Calculated properties

Pd<sub>4</sub>ZnIn<sub>3</sub> (P4/mmm, tetragonal)
functional: DFT (r2SCAN)
E<sub>form</sub>: -0.56 eV/atom

TiW2Re (Immm), (011) surface
functional: DFT (PBEsol)
E<sub>surf</sub>: 3.63 J/m²